Crystal	Symmetry	Theory	Remark	Highest-frequency Γ mode without LO–TO splitting [cm-1]
rhombohedral Al3 Cu1 Ta2	R-3m, #166	MACE-MPA-0 (machine-learned potential)	without LO-TO splitting	507